Computed values

formula  space group  system  functional  remark  result
Ga2O3  C2/m  β-gallia-type structure, axes b < c < a, β = 104°, in tension along [10-1], other stresses relaxed  DFT-r2SCAN  past the first instability in r2SCAN  shortest Ga–O bond length at peak stress among bonds present in the unstrained crystal 1.85 Å; longest Ga-O distance at maximum stress among pairs that are neighbours in the undeformed lattice 2.28 Å
gaseous Ga(dmap)3  -  dmap: 1-dimethylamino-2-propoxo  PBE0-D3(BJ)  -  shortest Ga-O bond length (center to ligand) 1.813 Å; maximum Ga-O distance between the central atom and its ligands 1.845 Å; shortest Ga-N bond length (center to ligand) 2.201 Å; maximum Ga-N distance between the central atom and its ligands 3.732 Å; IAO charge on the central Ga 1.06 e; Bader charge of the central Ga atom 1.92 e